## Cr2MoSiO6 [P1, no. 1], at 600 K
r2SCAN+U results
third-order anharmonic force in classically sampled thermal configurations as a percent of the harmonic force: 19
4ph percentage of the scattering rate of heat-carrying modes: 5
percentage contribution of tunneling to thermal conductivity: 11

## LuScO3 [P63cm, no. 185]
DFT (r2SCAN) results
remark: without LO-TO splitting
highest phonon wavenumber at q = 0 (without LO–TO splitting): 712 cm⁻¹